DFT results

Calculations on CoCp2 adsorbed on hydroxylated monoclinic HfO2(-111), with 2.3 terminal OH, 2.3 bridging OH and 2.3 H2O per nm² (coverage 0.76 per nm², intact) with r2SCAN+rVV10 yield an adsorbate charge state from Bader charge analysis (net charge, electron gain negative) of 0.08 e, an adsorbate-induced shift of the vacuum level of -0.49 eV and an unsigned net spin moment of the adsorbate by Hirshfeld population analysis of 0.95 μB.
Calculations on the reaction O-H* + O-SiH3* → (O)2SiH2* + H2 (later ligand exchange; following O-H* + SiH3(NiPr2) → O-SiH3* + HNiPr2; the grafted Si is bonded to one O of the surface) on amorphous SiO2 with 4.1 OH per nm² (1.45 nm² cell) with RPBE//r2SCAN+rVV10 (remark: r2SCAN+rVV10 missed its lab check on barriers; one patch of a glass that a learned potential made) yield an activation energy of 1.39 eV and an energy barrier of the reverse surface reaction, from adsorbed products of 1.95 eV.